DFT results

Crystal, System, Method, Remark, Result
gas-phase dissociative ionization e⁻ + SnH3(NMe2) → SnH3 + NMe2⁺ + 2 e⁻, -, CCSD(T)//ωB97X-D3(BJ), "not checked against measurements; a ground state's spin is unsure; the ion is taken intact, though it has a lower isomer", thermochemical threshold energy at 0 K 11.57 eV
"NH₂/NH-terminated amorphous Si₃N₄ (4.3 NH₂/nm², 4.3 NH/nm²)", "reaction N-[C4H8O]* + Hf(OtBu)4 → N-Hf(OtBu)3* + [C4H8O]OtBu* (Hf(OtBu)4 = tetrakis(tert-butoxo)hafnium) at a full inhibitor layer of butanal (bound by butanal → C4H8O*; 0.9 per nm²), supercell area of 1.16 nm²", optB88-vdW//r2SCAN+rVV10, not checked against measurements; a higher saddle may lie on the way; an unconfirmed saddle; its edge-sharing tetrahedra may be unusually reactive; one patch of a glass that a learned potential made; the slab has a lower form, transition-state energy (relative to the separated reactants) 0.68 eV
S in the fcc-Cu Σ9(111)/(1̄1̄5)[11̄0] asymmetric tilt GB, solute concentration at the boundary of 1 atom/1.00 nm², RPBE, only its sign in r2SCAN was checked against measurements, Rice-Wang change in the work of separation per solute atom (negative if embrittling) (solute at its most stable site on either fracture surface) -1.97 eV
a-HfO₂ with a surface OH coverage of 6.7 per nm², "reaction [C4H10N]* + HfCl4 → Cl* + [C4H10N]HfCl3 at a full inhibitor layer of butylamine (bound by BuNH2 + OH* → C4H10N* + H2O; 4.2 per nm²), supercell area of 1.19 nm²", r2SCAN+rVV10, one patch of a glass that a learned potential made, Bader charge of the reacting N atom at the transition state -1.32 e; Bader charge of the reacting Cl atom at the transition state -0.68 e
gas-phase reaction In(NHtBu)3 → In(NH2)(NHtBu)2 + Me2C=CH2, -, CCSD(T)//PBE0-D3(BJ), not checked against measurements, activation enthalpy at 298 K (one step) 262.6 kJ/mol
CHOH adsorbed on Pt(111), -, rev-vdW-DF2, this method missed its lab check, "formation energy (against CH4(g), H2O(g) and H2(g)) 0.99 eV"
amorphous form of InGaZnO₄, "In atom (bonded to 5 O; 3.49 Å from the defect) at interstitial H (charge +1; as a hydroxyl; nearest metals Ga at 2.3 Å, In at 2.7 Å, In at 2.8 Å, Ga at 2.8 Å and In at 3.0 Å)", DFT-r2SCAN, "not checked against measurements; a learned potential made the glass; without the cell's charged background, about 0.2 eV higher per unit of positive charge; with the core hole its sign may differ", initial-state In 1s binding-energy shift (relative to its element's mean in the defect-free film) 0.34 eV; initial-state In 1s binding-energy shift (relative to the same atom without the defect) 0.09 eV
SiH₂CH₂CHCH₂* → CH₂CHCH₂* + SiH₂* on Ni/Si-terminated NiSi(111), -, RPBE//rev-vdW-DF2, not checked against measurements, reaction energy (each species adsorbed separately) -0.52 eV